Calculated properties

At the r²SCAN+D3(BJ) level, K2PBr5 (C2) shows a hole eff. mass (directional harmonic avg.) of 1.682 m_e.
At the mBEEF level, SrMgZn2H7F (Amm2) shows a CBM effective mass of 0.40 m_e.
According to BEEF-vdW, Hf3SSe3Te2 (P3m1) has a near-Fermi-level density of states (DOS, window half-width ≈ 0.2 eV) of 0.229 states/eV per atom.
According to r²SCAN0, Na2La2Se3S (Cm) has a theoretical E_gap of 3.9 eV.
According to HSE06 hybrid DFT, Ag2HgSnS3Se (Cm) (uniaxial [010] strain of -1%) has a volume per atom of 26 Å3/atom.
At the DFT (PBEsol) level, VTaNb (I4mm) shows a near-Fermi-level density of states (DOS, window half-width ≈ 0.2 eV) of 1.495 states/eV per atom, an average v_F of 4.024 10⁵ m/s, an arithmetic mean of the Voigt and Reuss shear moduli of 40.43 GPa, a Young's modulus (Voigt–Reuss–Hill average) of 113.4 GPa, a C11 of 282.7 GPa and a C12 of 140.8 GPa.
At the vdW-DF3-opt1 level, KVBr4Cl2 (I-4m2) shows a heat of formation of -1.3 eV per atom.
At the r²SCAN+SOC level, V5RhGa2 (P-4m2) shows a near-Fermi-level density of states (DOS, window half-width ≈ 0.2 eV) of 0.535 states/eV per atom.